Calculated properties

crystal  case  theory  remark  ideal tensile strength (the highest normal stress) [GPa]
pristine fcc Cu  uniaxially strained normal to (335) at 0 K, clamped laterally, no shear deformation, smallest cell, slip suppressed by construction  r²SCAN  not checked against measurements  23.5